Calculated properties

α-cristobalite SiO2(101) with 4.9 single silanols per nm², band of the Si-O stretch of O bonded to Si and Zn (one mode per cell) at the reacting site after the step Zn-O-H* + HfCl4 → Zn-O-HfCl3* + HCl (earlier: ZnMe2 binds at O-H and loses Me as CH4, then H2O replaces the grafted group's Me with OH, releasing CH4), 1.6 nm² cell / GGA-PBEsol (remark: such values missed their lab check in r2SCAN+rVV10; the product may have lower forms) / harmonic normal-mode frequency: 1053 cm-1